Simulation summary

ordered InAs$_{0.25}$Sb$_{0.75}$ in P$\bar{4}$m2, No. 115 by DFT-PBEsol => elastic stiffness constant C$_{44}$ 28.24 GPa, ν$_{H}$ 0.295, Vickers hardness H$_{V}$ from an empirical formula 3.255 GPa, isotropic aggregate V$_{P}$ 3.621 km/s, S-wave velocity of the polycrystalline material 1.951 km/s, elastic-constant Debye temperature T$_{D}$ 202.2 K
Nb2MnB2 in P4/mbm, spins ferromagnetic by TPSS => DOS near E$_{F}$ (about ±0.2 eV) 0.507 states/eV per atom, spin polarization ratio near the Fermi energy 35.12 %, maximum atom-resolved spin moment 0.464 μB